Sc on the Cu site (Sc_Cu) in L10 AuCu (1/16 substitution) was studied in optB88-vdW (remark: doubtful: it includes the strain energy of another functional's geometry), where its substitution energy equals -1.9 eV.

YHfIr2(110) [P4/mmm] (slab thickness = 9.1 Å) was studied in DFT (LDA), where its work function Φ equals 4.1 eV.